Formula & Space group & Method & Computed electronic energy gap E_g in the G0W0 approximation [eV] \\
\hline
Sc₄Ti₃O₁₂ & P1̄, no. 2 & G0W0@r2SCAN & 4.74 \\